Q: What does r²SCAN give for a complex of an O interstitial and an O interstitial in diamond-cubic germanium in Fd-3m, #227 (at the measured lattice, charge 0, atom: Ge with 2 O at 1.79 Å and 2 Ge at 2.40 Å, 1.8 Å from the defect)?
A: The Bader charge of Ge (ground state) is 1.06 e and the change in the Bader charge of Ge (from the perfect crystal) is 1.06 e.